{"formula": "rhombohedral MgZrBi₂", "sg": "R3̄m, No. 166", "case": "-1% strain applied along the [0001] axis", "xc": "PBEsol", "density of states N(E) averaged over approximately EF ± 0.2 eV [states/eV per atom]": 0.409, "mean Fermi speed [10⁵ m/s]": 4.996, "E(ε) − E(0) [meV/atom]": 0.338, "σ_uniaxial (tensile > 0) [GPa]": -0.474}
{"formula": "tetragonal CuBiOTe", "sg": "P4/nmm, No. 129", "xc": "LDA", "density of states N(E) averaged over approximately EF ± 0.2 eV [states/eV per atom]": 0.101}
{"formula": "monoclinic Zr₃Ti₃CrN₇", "sg": "Cm, No. 8", "xc": "PBE", "volume per atom [Å³/atom]": 11}
{"formula": "hexagonal RbAlSiO₄", "sg": "P6₃, No. 173", "case": "+3% strain applied along the [112̄0] axis", "xc": "PET-OMAD-S+D3(BJ) (machine-learned potential)", "volume per atom [Å³/atom]": 15}